transition-state theory on r2SCAN+rVV10 predicts that the reaction O-InMe2* + MeOH → O-InMe(OMe)* + CH4 (co-reactant's ligand exchange; following O-H* + InMe3 → O-InMe2* + CH4; the grafted In is bonded to one O and one OH of the surface) on α-cristobalite SiO₂(101) with a single-silanol density of 4.9 nm⁻² (in-plane supercell area of 1.63 nm²) (remark: this method missed its lab check on barriers) has a log10 of the rate constant of crossing the barrier in s⁻¹ (from the adsorbed state, 100 °C) of -1.3, a log10 of the rate constant of crossing the barrier in s⁻¹ (from the adsorbed state, 200 °C) of 1.6, a log10 of the rate constant of crossing the barrier in s⁻¹ (from the adsorbed state, 300 °C) of 3.4 and a log10 of the rate constant of crossing the barrier in s⁻¹ (from the adsorbed state, 400 °C) of 4.7.

HSE06 at r2SCAN's lattice predicts that a phosphorus-on-gallium antisite defect in zincblende GaP (space group F4̄3m, cubic) (charge 0, C3v symmetry, local vibrational mode: the 3rd highest of 3, mostly of atoms other than the defect's P, in a phonon gap) (remark: its lab check passed, but had no case like this) has a harmonic wavenumber (64-site cell, one k-point) of 310 cm-1.